Formula & Space group & Theory & Result \\
\hline
ordered Cs$_{1.5}$K$_{0.5}$AgH$_3$ & P-3m1 & r2SCAN+rVV10 & mean atoms-in-molecules (AIM) basin volume for Cs 41.1 Å³; mean atoms-in-molecules (AIM) basin volume for K 22.2 Å³; mean atoms-in-molecules (AIM) basin volume for Ag 32.6 Å³; mean atoms-in-molecules (AIM) basin volume for H 13.5 Å³ \\
CuRuTi$_2$ & P4/mmm & r²SCAN & mean atoms-in-molecules (AIM) basin volume for Ti 10.0 Å³; mean atoms-in-molecules (AIM) basin volume for Ru 20.4 Å³; mean atoms-in-molecules (AIM) basin volume for Cu 17.0 Å³ \\
Sn$_2$Pd$_3$P & Cmc2$_1$ & r²SCAN & mean atoms-in-molecules (AIM) basin volume for Pd 17.6 Å³; mean atoms-in-molecules (AIM) basin volume for Sn 20.3 Å³; mean atoms-in-molecules (AIM) basin volume for P 15.8 Å³ \\
RhFe$_3$ & P4/mmm & r²SCAN & mean atoms-in-molecules (AIM) basin volume for Fe 11.3 Å³; mean atoms-in-molecules (AIM) basin volume for Rh 16.5 Å³ \\
Rh$_3$La$_4$Ge & Pmm2 & r²SCAN & mean atoms-in-molecules (AIM) basin volume for La 23.1 Å³; mean atoms-in-molecules (AIM) basin volume for Rh 25.9 Å³; mean atoms-in-molecules (AIM) basin volume for Ge 26.2 Å³ \\
ZrLi$_2$S$_3$ & C2/m & r²SCAN & mean atoms-in-molecules (AIM) basin volume for Li 3.7 Å³; mean atoms-in-molecules (AIM) basin volume for Zr 12.2 Å³; mean atoms-in-molecules (AIM) basin volume for S 29.5 Å³ \\
Pd$_2$S$_3$ & Pmmn & r2SCAN+rVV10 & mean atoms-in-molecules (AIM) basin volume for Pd 17.0 Å³; mean atoms-in-molecules (AIM) basin volume for S 23.4 Å³ \\
Au$_3$MoZr$_4$ & P4/mmm & r²SCAN & mean atoms-in-molecules (AIM) basin volume for Zr 14.8 Å³; mean atoms-in-molecules (AIM) basin volume for Mo 21.9 Å³; mean atoms-in-molecules (AIM) basin volume for Au 25.2 Å³ \\